Simulation summary

r2SCAN run on Si: silicon with 5 H added, structure 99509b finished: energy from the start = -1.43 eV